compound, symmetry, method, formation energy per atom [eV/atom]
IrPTi, F4̄3m, r²SCAN, -1.06